Computed values

## clean m-HfO2(-111), Ti atom (bonded to 4 Cl, and to O of the surface) of intact adsorbed TiCl4, at a coverage of 0.76/nm²
r²SCAN on r²SCAN+rVV10 geometries results
Bader charge on Ti in the ground state: 2.10 e